Q: What does optPBE-vdW give for a neutral copper antisite on the chromium site in Cu₇Cr (Fm3̄m, No. 225) (32-atom cell, Cu-rich growth conditions)?
A: The defect formation enthalpy ΔH_f is 0.0 eV.

Q: What does HSE give for S substituting for Se in RbAg3Se2 (P-3m1) (1 in 12) (remark: doubtful: it includes the strain energy of another functional's geometry)?
A: The energy of substitution is 0.1 eV.